Simulation summary

formula & space group & case & functional & remark & result \\
\hline
YGa5Al & P4/mmm & Ca atom occupying an Y lattice site (Ca_Y), 25% Ca doping & GGA-PBEsol & - & density of states within about 0.4 eV of the Fermi level 0.369 states/eV per atom \\
Bi-I & - & substitutional Co atom (Co_Bi), 1/32 substitution & HSE06 hybrid DFT & doubtful & density of states within about 0.4 eV of the Fermi level 0.202 states/eV per atom \\
L10 NiPt & P4/mmm & - & vdW-DF-cx+SOC & - & density of states within about 0.4 eV of the Fermi level 1.547 states/eV per atom; largest orbital moment on one atom, in size 0.063 μB \\
Li2IrI3Br3 & P1 & - & HSE06+D3(BJ) & doubtful: the cells may be in different spin or electronic states, so their differences needn't come from the stated change & density of states within about 0.4 eV of the Fermi level 0.283 states/eV per atom; energy of mixing from Li2IrBr6 and Li2IrI6 in the P-31m structure -0.774 meV/atom \\